DFT results

formula & symmetry & theory & remark & result \\
\hline
MnCoSn4 & P4/nbm & r2SCAN meta-GGA & - & maximum magnetic moment on an individual atom 3.72 Bohr magnetons; magnetization 0.47 T; absolute spin polarisation at the Fermi level 2 %; energy advantage of parallel spin alignment over the best alternative arrangement 13 meV per magnetic atom \\
Sc6Hg2B & P-3m1 & r2SCAN meta-GGA & - & maximum magnetic moment on an individual atom 0.06 Bohr magnetons; magnetization 0.04 T; absolute spin polarisation at the Fermi level 23 %; energy advantage of parallel spin alignment over the best alternative arrangement 2 meV per magnetic atom \\
V2OF5 & P1 & r²SCAN+rVV10 & the magnetic order is undecided & maximum magnetic moment on an individual atom 1.34 Bohr magnetons; magnetization 0.00 T; energy advantage of parallel spin alignment over the best alternative arrangement -1 meV per magnetic atom \\
Cs2AuRhO4 & Amm2 & r2SCAN meta-GGA & - & maximum magnetic moment on an individual atom 1.02 Bohr magnetons; magnetization 0.00 T; energy advantage of parallel spin alignment over the best alternative arrangement -10.4 meV per magnetic atom \\
layered perovskite Rb2NiF4 & - & r²SCAN+rVV10 & - & maximum magnetic moment on an individual atom 1.69 Bohr magnetons; magnetization 0.00 T; energy advantage of parallel spin alignment over the best alternative arrangement -74 meV per magnetic atom \\
Zn2MnPI3 & Pmm2 & r2SCAN meta-GGA & - & maximum magnetic moment on an individual atom 3.82 Bohr magnetons; magnetization 0.00 T; energy advantage of parallel spin alignment over the best alternative arrangement -499 meV per magnetic atom \\
CeCo4P2 & Cmmm & r2SCAN meta-GGA & - & maximum magnetic moment on an individual atom 1.75 Bohr magnetons; magnetization 0.64 T; absolute spin polarisation at the Fermi level 59 % \\
vanadium(II) oxide (VO) & Cmcm & r²SCAN+U & - & maximum magnetic moment on an individual atom 2.15 Bohr magnetons; magnetization 0.00 T; energy advantage of parallel spin alignment over the best alternative arrangement -423 meV per magnetic atom \\
Cu(NO3)2 & P-1 & r²SCAN+rVV10 & - & maximum magnetic moment on an individual atom 0.65 Bohr magnetons; magnetization 0.00 T; energy advantage of parallel spin alignment over the best alternative arrangement -29 meV per magnetic atom \\
Co3Fe2F15 & P-1 & r²SCAN+U & - & maximum magnetic moment on an individual atom 4.05 Bohr magnetons; magnetization 0.00 T; energy advantage of parallel spin alignment over the best alternative arrangement -179 meV per magnetic atom \\
Na5OsO6 & C2/m & r2SCAN meta-GGA & - & maximum magnetic moment on an individual atom 0.42 Bohr magnetons; magnetization 0.08 T; absolute spin polarisation at the Fermi level 100 %; energy advantage of parallel spin alignment over the best alternative arrangement 3 meV per magnetic atom \\
K2NaWF6 & Fm-3m & r2SCAN meta-GGA & the magnetic order is undecided & maximum magnetic moment on an individual atom 1.44 Bohr magnetons; magnetization 0.00 T; energy advantage of parallel spin alignment over the best alternative arrangement 0.0 meV per magnetic atom \\
KMnMoF6 & F-43m & r2SCAN meta-GGA & - & maximum magnetic moment on an individual atom 4.21 Bohr magnetons; magnetization 0.16 T; energy advantage of parallel spin alignment over the best alternative arrangement -11.7 meV per magnetic atom \\
CrZrF6 & I4/mmm & r²SCAN+rVV10 & - & maximum magnetic moment on an individual atom 3.13 Bohr magnetons; magnetization 0.00 T; energy advantage of parallel spin alignment over the best alternative arrangement -2 meV per magnetic atom \\
Cs2LiCrCl6 & P-3m1 & r²SCAN+U+rVV10 & - & maximum magnetic moment on an individual atom 2.74 Bohr magnetons; magnetization 0.00 T; energy advantage of parallel spin alignment over the best alternative arrangement -1 meV per magnetic atom \\
GdHg6In & P63/mmc & r2SCAN meta-GGA & - & maximum magnetic moment on an individual atom 7.43 Bohr magnetons; magnetization 0.47 T; absolute spin polarisation at the Fermi level 40 %; energy advantage of parallel spin alignment over the best alternative arrangement 27 meV per magnetic atom \\
Mn2OCl2 & Fdd2 & HSE06 hybrid DFT & - & maximum magnetic moment on an individual atom 4.08 Bohr magnetons; magnetization 0.00 T; energy advantage of parallel spin alignment over the best alternative arrangement -72 meV per magnetic atom \\
C14 TaFe2 & - & r2SCAN meta-GGA & - & maximum magnetic moment on an individual atom 2.55 Bohr magnetons; magnetization 1.24 T; absolute spin polarisation at the Fermi level 36 %; energy advantage of parallel spin alignment over the best alternative arrangement 43 meV per magnetic atom \\
Rb3SiTe4 & Cmcm & r²SCAN+rVV10 & - & maximum magnetic moment on an individual atom 0.12 Bohr magnetons; magnetization 0.03 T; absolute spin polarisation at the Fermi level 89 %; energy advantage of parallel spin alignment over the best alternative arrangement 6 meV per magnetic atom \\
WBI2Cl4 & Pmma & r²SCAN+U+rVV10 & - & maximum magnetic moment on an individual atom 1.86 Bohr magnetons; magnetization 0.00 T; energy advantage of parallel spin alignment over the best alternative arrangement -176 meV per magnetic atom \\
GdTe & Fm-3m & DFT (PBE) & - & maximum magnetic moment on an individual atom 6.87 Bohr magnetons; magnetization 0.00 T; absolute spin polarisation at the Fermi level 0.0 %; energy advantage of parallel spin alignment over the best alternative arrangement -34 meV per magnetic atom \\
LuCrF6 & Imma & r²SCAN+U & - & maximum magnetic moment on an individual atom 2.41 Bohr magnetons; magnetization 0.00 T; energy advantage of parallel spin alignment over the best alternative arrangement -5 meV per magnetic atom \\
lithium iron arsenide (LiFeAs) & P4/nmm & DFT (PBE) & - & maximum magnetic moment on an individual atom 1.54 Bohr magnetons; magnetization 0.00 T; absolute spin polarisation at the Fermi level 0.0 %; energy advantage of parallel spin alignment over the best alternative arrangement -65 meV per magnetic atom \\
CuFeBr4 & P-42c & r²SCAN+U+rVV10 & - & maximum magnetic moment on an individual atom 3.83 Bohr magnetons; magnetization 0.00 T; energy advantage of parallel spin alignment over the best alternative arrangement -8 meV per magnetic atom \\